Simulation summary

crystal  space group  system  functional  density of states within about 0.2 eV of the Fermi level [states/eV per atom]
(0 1 0) PtGe2 surface  Pnnm  12.4 Å film  optB88-vdW  0.534